First-principles data

Mo3CrN4 in C2/m, +1.5% uniaxial strain along [0001], other dimensions held; GGA-PBEsol; average nearest-neighbour interatomic distance 2.121 Å; minimum distance from Mo to its nearest neighbors 2.166 Å; longest center-to-vertex distance in the Mo coordination polyhedron 2.171 Å
CdZnSSe in P3m1, trigonal, -2.4% uniaxial strain along [0001], other dimensions held; GGA-PBEsol; average nearest-neighbour interatomic distance 2.420 Å; minimum distance from Cd to its nearest neighbors 2.482 Å; longest center-to-vertex distance in the Cd coordination polyhedron 2.558 Å
Hf3ZrO8 in P1, triclinic, +2.25% shear strain between [010] and [001]; GGA-PBEsol; average nearest-neighbour interatomic distance 2.069 Å; minimum distance from Zr to its nearest neighbors 2.052 Å; longest center-to-vertex distance in the Zr coordination polyhedron 2.276 Å
YAlSi in Cmcm, on the lattice of YAlGe; GGA-PBEsol; average nearest-neighbour interatomic distance 2.760 Å; average of the 9 shortest interatomic distances from the Si site 2.850 Å
PbFCl-type BaFI, -2.25% uniaxial strain along [110], other dimensions held; GGA-PBE; average nearest-neighbour interatomic distance 2.980 Å; minimum distance from Ba to its nearest neighbors 2.696 Å; longest center-to-vertex distance in the Ba coordination polyhedron 2.696 Å
Ga4SbAs3 in P-43m, cubic; GGA-PBEsol; average nearest-neighbour interatomic distance 2.490 Å; lattice constant a 5.779 Å; average of the 4 shortest interatomic distances from the Ga site 2.504 Å
K5Cl3Br2 in R-3m, +1.2% shear strain between [0001] and [11-20]; GGA-PBEsol; average nearest-neighbour interatomic distance 3.149 Å; minimum distance from Br to its nearest neighbors 3.232 Å; longest center-to-vertex distance in the Br coordination polyhedron 3.263 Å
SnPt2Se6 in P-3m1, +3% uniaxial strain along [0001], other dimensions held; PBE+D3(BJ); average nearest-neighbour interatomic distance 2.597 Å; minimum distance from Pt to its nearest neighbors 2.529 Å; longest center-to-vertex distance in the Pt coordination polyhedron 2.539 Å
PbSiGe2 in R3m, on the lattice of SnSiGe2; GGA-PBE; average nearest-neighbour interatomic distance 2.470 Å; average of the 4 shortest interatomic distances from the Pb site 2.663 Å
rubidium auride in Pm-3m, cubic, on the lattice of CsAu; r²SCAN; average nearest-neighbour interatomic distance 3.706 Å; average of the 8 shortest interatomic distances from the Rb site 3.706 Å
Al4Se3S in Cm, monoclinic, on the lattice of Ga4Se3S; r2SCAN+D3(BJ); average nearest-neighbour interatomic distance 2.393 Å; average of the 4 shortest interatomic distances from the Al site 2.448 Å
WCrGe2Si2 in Amm2, +2% biaxial strain in the (100) plane, other dimensions held; GGA-PBE; average nearest-neighbour interatomic distance 2.609 Å; minimum distance from W to its nearest neighbors 2.608 Å; longest center-to-vertex distance in the W coordination polyhedron 2.811 Å
chromium trioxide in Ama2, orthorhombic, +3% uniaxial strain along [100]; r2SCAN+D3(BJ) (remark: doubtful); average nearest-neighbour interatomic distance 1.629 Å; minimum distance from Cr to its nearest neighbors 1.584 Å
Cs2SnBr3I3 in Fmm2, orthorhombic, +4.5% shear strain between [001] and [010]; GGA-PBEsol; average nearest-neighbour interatomic distance 2.988 Å; minimum distance from I to its nearest neighbors 2.848 Å; longest center-to-vertex distance in the I coordination polyhedron 2.857 Å
gadolinium cuprate in I4/mmm, tetragonal, on the lattice of Pr2CuO4; GGA-PBEsol; average nearest-neighbour interatomic distance 2.138 Å; average of the 8 shortest interatomic distances from the Gd site 2.454 Å
titanium monosilicide in Cmmm, orthorhombic, +3% biaxial strain in the (001) plane, other dimensions held; GGA-PBE; average nearest-neighbour interatomic distance 2.678 Å; minimum distance from Si to its nearest neighbors 2.678 Å; longest center-to-vertex distance in the Si coordination polyhedron 2.877 Å
titanium(III) oxyfluoride in R-3m, rhombohedral, +1% biaxial strain in the (0001) plane, other dimensions held; GGA-PBEsol; average nearest-neighbour interatomic distance 2.091 Å; minimum distance from O to its nearest neighbors 2.015 Å; longest center-to-vertex distance in the O coordination polyhedron 2.059 Å
Al8As5Sb3 in Cm, monoclinic, on the lattice of Ga8As5Sb3; GGA-PBE; average nearest-neighbour interatomic distance 2.530 Å; average of the 4 shortest interatomic distances from the Al site 2.574 Å
CdZn3O4 in P3m1, trigonal, on the lattice of MgZn3O4; GGA-PBEsol; average nearest-neighbour interatomic distance 1.944 Å; average of the 4 shortest interatomic distances from the Cd site 2.109 Å
GdRu2Ge2 in I4/mmm, tetragonal, +1% biaxial strain in the (001) plane, other dimensions held; GGA-PBEsol; average nearest-neighbour interatomic distance 2.592 Å; minimum distance from Gd to its nearest neighbors 3.254 Å; longest center-to-vertex distance in the Gd coordination polyhedron 3.630 Å
PtCu3Sn4 in P2/m, monoclinic, +2% biaxial strain in the (010) plane, other dimensions held; GGA-PBE; average nearest-neighbour interatomic distance 2.711 Å; minimum distance from Sn to its nearest neighbors 2.751 Å; longest center-to-vertex distance in the Sn coordination polyhedron 2.816 Å
Sr2CaCl6 in I4/mmm, tetragonal, on the lattice of Ba2CaCl6; GGA-PBE; average nearest-neighbour interatomic distance 2.826 Å; average of the 4 shortest interatomic distances from the Sr site 3.007 Å
BaSrAl7Ge in P4mm, +3% biaxial strain in the (001) plane, other dimensions held; GGA-PBE; average nearest-neighbour interatomic distance 2.881 Å; minimum distance from Sr to its nearest neighbors 3.569 Å; longest center-to-vertex distance in the Sr coordination polyhedron 3.582 Å
CrNbCSi in R3m, rhombohedral, +2% biaxial strain in the (0001) plane, other dimensions held; GGA-PBEsol; average nearest-neighbour interatomic distance 2.189 Å; minimum distance from Nb to its nearest neighbors 2.183 Å; longest center-to-vertex distance in the Nb coordination polyhedron 2.183 Å